- cubic Fe₂GaGe (Fm3̄m, No. 225): HSE06 formation energy per atom 0.54 eV/atom
- monoclinic InAlTeS₂ (Cm, No. 8): r2SCAN+D3(BJ) theoretical band-gap energy 0.88 eV
- cubic Y₄O (Pm3̄m, No. 221): r2SCAN formation energy per atom -1.15 eV/atom
- Pd3Ag (Pm-3m), -1.5% biaxial strain in the (001) plane: r2SCAN lowest ω_opt(Γ) (< 0 if imaginary) 135.0 cm^-1
- CrSi2 (Fddd): GAM lowest ω_opt(Γ) (< 0 if imaginary) 208.8 cm^-1
- TlGaSSe (P63mc): LDA lowest ω_opt(Γ) (< 0 if imaginary) 14.79 cm^-1
- monoclinic PbCd₂SeTe₂ (Cm, No. 8), uniaxial strain ε = -0.75% along [010]: HSEsol theoretical band-gap energy 1.83 eV
- RuAl2 (Fddd), -1% biaxial strain in the (100) plane: HSEsol theoretical minimum direct energy gap 1.797 eV, strain energy 3.987 meV per atom, mean in-plane stress σ_∥ (positive = tensile) -4.652 GPa
- V3Ni (Pm-3n): HSE06 formation energy per atom -0.13 eV/atom
- cubic AuCu₄In (F4̄3m, No. 216): HSEsol DOS within ~0.2 eV of E_F 0.338 states/eV per atom
- trigonal Li₂SnSTe₂ (P3m1, No. 156): r2SCAN formation energy per atom -0.64 eV/atom
- Ba2Bi2S5 (C2/m): r2SCAN cell parameter a 14.61 Å, lattice constant b 5.376 Å, c 8.506 Å, mass density 5.185 g/cc, average nearest-neighbor distance 2.859 Å, cell angle beta (conventional cell) 125.1 degrees
- Pd3CuNi2In6 (R-3), on the lattice of Pd3CuAu2In6: r2SCAN lowest ω_opt(Γ) (< 0 if imaginary) 55.02 cm^-1
- rhombohedral LaCu (R3̄m, No. 166), lattice parameters set to SrCu values: r2SCAN phonon-limited basal-plane resistivity at room temperature 77.68 micro-ohm cm, phonon-limited resistivity along the c axis at room temperature 189.8 micro-ohm cm, electron-phonon coupling constant λ 0.574, electron mean free path λ (300 K) 2.670 nm
- wurtzite MgSe (P6₃mc, No. 186), (101̄0) plane strained biaxially by -1.2%: GW (G₀W₀@r2SCAN) theoretical band-gap energy 4.52 eV [experiment: unstrained MgSe (zinc blende, F-43m): band gap 4.05 eV (300 K)]
- orthorhombic FeCo₃B₂ (Fmm2, No. 42): MACE-MPA-0 (machine-learned potential) volume per atom 8.7 Å³/atom
- CaFeS2O8 (C2/m): AM05+U+SOC maximum atom-resolved spin moment 3.770 Bohr magnetons, magnitude of the largest atomic orbital magnetic moment 0.127 Bohr magnetons
- B19 MoIr: MACE-MPA-0 (machine-learned potential) (remark: without LO-TO splitting) highest Γ-point phonon frequency 193 cm^-1
- tetragonal Pt₄Rh₆LiAu (I4/mmm, No. 139): MACE-MPA-0 (machine-learned potential) polycrystalline shear modulus in the Voigt-Reuss-Hill approximation 84.38 GPa, modulus of elasticity (Hill average) 220.2 GPa, C11 273.5 GPa, C12 152.8 GPa, C13 148.0 GPa, C33 251.8 GPa
- tetragonal Ga₃BP₄ (P4̄m2, No. 115), (001) plane strained biaxially by +1.5%: MACE-MPA-0+D3(BJ) (machine-learned potential) (remark: without LO-TO splitting) highest Γ-point phonon frequency 508 cm^-1
- rhombohedral ordered Hg₀.₂Zn₀.₈S₀.₈Te₀.₂ (R3m, No. 160): PBEsol lowest ω_opt(Γ) (< 0 if imaginary) 26.65 cm^-1
- trigonal CsCdGaCl₆ (P312, No. 149): PBEsol effective mass of electrons 0.70 m_e
- tetragonal Li₅PO (P4/mmm, No. 123): MACE-MPA-0 (machine-learned potential) lowest ω_opt(Γ) (< 0 if imaginary) 172.1 cm^-1
- orthorhombic ZrRh₂Ga (Immm, No. 71): HSE06 volume per atom 15.4 Å³/atom
- tetragonal Mn₂Sn (I4/mmm, No. 139): HSE06 (remark: doubtful: it relaxed to a cell whose proportions differ from the given one's by over 8%) formation energy per atom 0.09 eV/atom
- rhombohedral RaSrBr₄ (R3̄m, No. 166), (0001) plane strained biaxially by +1%: PBEsol (remark: without LO-TO splitting) highest Γ-point phonon frequency 120 cm^-1
- orthorhombic ordered In₀.₅Al₀.₅BSb₂ (Pmm2, No. 25): PET-MAD-S 1.6 (machine-learned potential) aggregate shear-wave velocity V_S 2.590 km/s, Debye temperature derived from elastic moduli 295.3 K
- orthorhombic Sr₂Mg₃O₅ (Immm, No. 71), uniaxial strain ε = -0.8% along [001]: AK13 theoretical band-gap energy 3.69 eV
- Pb2GeSi7 (R3m): SevenNet-0 (machine-learned potential) (remark: doubtful: it relaxed to a cell whose proportions differ from the given one's by over 8%; without LO-TO splitting) highest Γ-point phonon frequency 423 cm^-1
- In5N3P2 (R-3m): rMS-RPBEl (remark: doubtful: it includes the strain energy of another functional's geometry) formation energy per atom 0.43 eV/atom
- orthorhombic ordered AlP₀.₇₅Sb₀.₂₅ (Amm2, No. 38), uniaxial strain ε = -1% along [100]: HSE06 theoretical band-gap energy 0.84 eV
- wurtzite ZnS (P63mc), -1.6% uniaxial strain along [11-20]: Stillinger-Weber (force field) strain energy 1.175 meV per atom, σ (uniaxial, tension positive) -1.220 GPa